When an O atom (bonded to 2 In and 1 Zn at 1.82 to 2.12 Å) in reduced-density amorphous InGaZnO4 (ρ = 4.75 g cm⁻³) (defect-free quenched configuration #7) is calculated with HSE06 on r²SCAN geometries (remark: such values missed their lab check; a learned potential made the glass; the sign means little, as η is near 1), the ¹⁷O quadrupolar coupling constant C_Q is 2.87 MHz.
We ran PBE0-D3(BJ)//ωB97X-D3(BJ) on the gas-phase ion-pair formation e⁻ + BMe(NEt2) → B(NEt2)⁺ + CH3⁻ + e⁻ (remark: not checked against measurements) and found that its thermodynamic energy threshold E_thr at 0 K is 10.84 eV.
We ran HSE06 on Se on a lattice site (SeGe) in diamond-cubic germanium (space group Fd-3m) (spin-polarized, total moment 1 μB at charge state +1 and 0 μB at charge state 0) (remark: such energies were too low in their lab check) and found that its E_em for electron capture at q = +1 (vertical, if radiative) is 0.20 eV, its vertical photoionisation energy for electron release from charge state 0 is 0.22 eV, its vertical emission energy for radiative hole capture at charge state 0 is 0.57 eV and its vertical absorption energy for exciting a valence band electron to the defect at charge +1 is 0.59 eV.
When the metal atom (of those within 4 Å) whose 1s level changes most at an O vacancy (charge +2) in amorphous oxide with a metal composition of In:Ga:Zn = 2:1:1 is calculated with LAK ΔSCF on r²SCAN geometries (remark: not checked against measurements; a learned potential made the glass; some sites include a lasting rearrangement of the glass), the site-to-site variation (1σ) in the Ga 2p core-level shift across the 4 sites where the atom in question is Ga is 0.52 eV and the site-to-site variation (1σ) in the In 3d core-level shift across the 13 sites where the atom in question is In is 0.42 eV.
We ran PBEsol on hexagonal 4H-SrCeO3 (vanishing stress tensor) (remark: not checked against measurements; the 4H hexagonal cell is probably only metastable; the 4H hexagonal cell's phonons weren't tested) and found that its ΔE vs. perovskite is 482.4 meV per formula unit.
We ran PBEsol on a superlattice of alternating rutile TiO2 and ZrO2 layers in the (110) orientation (1 and 3 cation planes in turn, stress-free, space group Pm, the ideal rutile cell's axes a ≤ b, single domain at 0 K and fixed strain) (remark: the same calculation in r2SCAN+rVV10 missed its lab check; the cell is polar, so this may be a frozen ferroelectric's response; undoped rutile TiO2 comes out much too soft) and found that its lowest eigenvalue of ε(0) is 33.4, its intermediate principal component of the diagonalized static dielectric tensor is 36.8 and its largest principal component of the total (electronic + ionic) static dielectric tensor is 43.3.
When SiMe3(OEt) adsorbed on amorphous SiO2 with 4.1 Si-CH3 per nm² (0.69 intact molecules per nm²) is calculated with r²SCAN+rVV10 (remark: one small patch, and a learned potential made the glass), the adsorbate charge state from Bader charge analysis (net charge, electron gain negative) is 0.01 e and the vacuum level shift upon adsorption is 0.04 eV.
We ran HSE06 at r²SCAN's lattice on the Sn–F complex (Sn_Si–F_i) in silicon-I (charge -1, C3v symmetry, atom: the defect's F, with 1 Si as neighbours) and found that its highest single-atom vibrational wavenumber in a 64-site cell with one k-point and all other atoms frozen is 344 cm⁻¹.
We ran r²SCAN + SOC + Boltzmann transport with a constant mean free path on WAl12 (space group Im-3) (relaxed using the r2SCAN functional) (remark: not checked against measurements) and found that its relative resistivity change in a transverse magnetic field (orbital effect, averaged over three axes, B times mean free path of 100 T nm) is 3.8 %, its relative resistivity change in a transverse magnetic field (orbital effect, averaged over three axes, B times mean free path of 1000 T nm) is 100 %, its orbital LMR at B × MFP = 100 T nm (mean of three axes) is 2.2 % and its orbital LMR at B × MFP = 1000 T nm (mean of three axes) is 42 %.
When Hf0.5Zr0.5O2 (polar orthorhombic Pca2₁) doped with Ga on 6.25% of the cation sublattice and charge-balanced by vacancies on 1.56% of O sites (single-domain (001) epitaxial film at -3% in-plane biaxial strain, single Hf15Zr15Ga2O63 SQS, 1 ∥ long axis, 3 ∥ polarization defined relative to the fluorite phase) is calculated with PBEsol (remark: not checked against measurements; functionals disagree widely), the piezoelectric charge constant d33,f of a clamped film, perpendicular to the film plane is 0.31 pm/V.
We ran r²SCAN+rVV10//rev-vdW-DF2 on IrO(CH2CHCH2)(a) → Ir(CH2CHCH2)(a) + O(a) on the Ir(211) facet (remark: the same calculation in rev-vdW-DF2 missed its lab check; the barrier may be too low, as DFT didn't follow the whole path) and found that its energy barrier for the surface reaction from the adsorbed initial state is 0.50 eV.
We ran PBEsol ΔSCF on r²SCAN geometries on the Ga–O complex (GaAl–ON) in wurtzite aluminum nitride (charge +1, atom: Ga with 3 N at 1.90 to 1.91 Å and 1 O at 2.09 Å, part of the defect) (remark: such values missed their lab check, which had only other elements) and found that its Ga 2p binding energy minus that of gallium substituting for aluminum in charge state 0 is 1.11 eV.
When a C atom (bonded to H, 2 C and Zr; C-C 1.41 to 1.42 Å, C-Zr 2.56 Å; one of 4 alike) of gaseous methoxo(methyl)bis(methylcyclopentadienyl)zirconium (Zr(MeCp)2Me(OMe)) (molecule in isolation) is calculated with r²SCAN+rVV10, the length of the C–H bond is 1.08 angstrom.
When ZrO2 (polar orthorhombic Pca2₁) doped with La on 6.25% of the cation sublattice and charge-balanced by vacancies on 1.56% of O sites (single-domain (111) epitaxial film at +2% in-plane biaxial strain, single Zr30La2O63 SQS, 1 ∥ long axis, 3 ∥ polarization defined relative to the fluorite phase) is calculated with PBEsol (remark: not checked against measurements), the piezoelectric charge constant d33,f of a clamped film, perpendicular to the film plane is -0.40 pm/V.
When a surface Hf atom (bonded to 4 O and 2 F, and to Cl of the adsorbate; 1.0 Å below the adsorbate-free surface's top heavy atom) beside intact adsorbed HfCl4 on fluorinated (001) surface of monoclinic HfO2 with a bridging F coverage of 7.6 nm⁻² (at a coverage of 0.95/nm²) is calculated with r²SCAN on r²SCAN+rVV10 geometries (remark: one of several forms of this termination; the surface is metastable, as it has a lower form), the Bader atomic charge q(Hf) in the electronic ground state is 2.65 e and the Q_Bader of Hf (final state, incl. core-hole charge) is 2.80 e.
When the aqueous conversion of [Si(C2O4)(OH)4]²⁻ (octahedral, singlet, ligand bound by 2 carboxyl O) to [SiO(C2O4)(OH)2]²⁻ (tetrahedral, singlet, ligand bound by 1 carboxyl O) (balanced by liquid water; ligand, in any protonation state: oxalate) is calculated with PBE0-D3(BJ)/SMD//B3LYP-D4 with no outer waters (remark: not checked against measurements), the ΔG° at 25 °C is 3.8 kJ/mol.
When Ru at the Σ5 (310)[001] symmetric tilt grain boundary in bcc Mo (substituting for Mo, 3.19 solute atoms per nm²) is calculated with r2SCAN, the nearest-neighbor Ru-Mo distance (shortest) is 2.47 angstrom, the QTAIM (Bader) atomic charge of the Ru solute is -0.81 e and the grain boundary expansion relative to the clean boundary, measured along the boundary normal is -0.04 angstrom.
When the elementary step SiBr* → Br* + Si* on the Si-terminated TaSi2(10-12) slab is calculated with r²SCAN+rVV10//rev-vdW-DF2 (remark: the same calculation in rev-vdW-DF2 missed its lab check; the saddle has no imaginary mode on a rigid slab; an earlier saddle may be higher), the energy barrier for the surface reaction from the adsorbed initial state is 0.74 eV.
When rocksalt MgO with 4 Mg replaced by Be in a supercell of 16 formula units (one quasi-random cell, (001) film clamped to the lattice of NbN, space group P1, pseudocubic axes a ≤ b) is calculated with PBEsol (remark: not checked against measurements; the rock-salt cell is far from its ideal form), the a-axis lattice constant is 4.369 angstrom, the b lattice parameter is 4.375 angstrom, the c is 3.946 angstrom, the cell volume divided by the number of formula units is 18.85 Å3 and the maximum absolute deviation of the lattice angles α, β, γ from 90° is 1.4 degrees.
We ran HSE06 on O interstitial in amorphous In-Ga-O (In:Ga = 3:1) (peroxo species when q = 0, r(O–In) = 2.23, 2.24 Å and, for the partner atom, r(O′–In) = 2.07, 2.17 Å) (remark: a learned potential made the glass; not checked against measurements, and a related check on crystals missed; the RPA puts such levels lower in energy; one site in one model) and found that its (0/2−) CTL below the CBM is 0.67 eV.
We ran DD-RSH-CAM on a Zr-on-Ga substitution (ZrGa) in α-gallium(III) oxide (space group R-3c) and found that its nearest-neighbour Zr–O distance, charge state +1 is 2.00 angstrom and its Δr(Zr) from the lattice site, q = +1 is 0.05 angstrom.
We ran B3LYP-D4/C-PCM on the third transition state in the aqueous cleavage of the Si-N bond of SiF2-NH in the ring SiF2NH(SiH2NH)2 (a cluster model of silicon nitride) by OH⁻ (3 further explicit waters, etchant at 1 mol/L, associative path; at this point: Si-N breaks and H transfer) and found that its r(Si–N_leaving) is 2.136 angstrom and its imaginary frequency (absolute value) is 694 cm⁻¹.
When the reaction Ru(chd)(CO)* → Ru(CO)* + chd* on Ru(0001) (chd: 1,3-cyclohexadiene) is calculated with harmonic transition-state theory on RPBE//rev-vdW-DF2 (remark: close to its periodic image, so may depend on the cell's size; DFT didn't follow the whole path), the log10 of the forward rate constant in s⁻¹ at 200 °C is 3.9, the log10 of the forward rate constant in s⁻¹ at 300 °C is 5.5, the log10 of the forward rate constant in s⁻¹ at 400 °C is 6.6 and the common logarithm of the rate constant of the back reaction in s⁻¹ per site, at 300 °C and unit coverages is 4.3.
We ran r²SCAN + T-matrix and Boltzmann transport on a Co-on-Si substitution (CoSi) in 4H-silicon carbide (4H, Si(h) site, charge state -2, 3 unpaired electrons, free-carrier scattering neglected, defect concentration 1×10²⁰ cm⁻³) (remark: this method missed its lab check on dopants that give free carriers; leaves out scattering by the defect's spin or reorientation) and found that its ⟨τ_ph-def⁻¹⟩ at 2 THz (mass difference only) is 0.094 ns⁻¹, its ⟨τ_ph-def⁻¹⟩ at 3 THz (mass difference only) is 0.56 ns⁻¹, its ⟨τ_ph-def⁻¹⟩ at 4 THz (mass difference only) is 2.3 ns⁻¹, its ⟨τ_ph-def⁻¹⟩ at 6 THz (mass difference only) is 30 ns⁻¹, its ⟨τ_ph-def⁻¹⟩ at 8 THz (mass difference only) is 120 ns⁻¹ and its ⟨τ_ph-def⁻¹⟩ at 12 THz (mass difference only) is 49 ns⁻¹.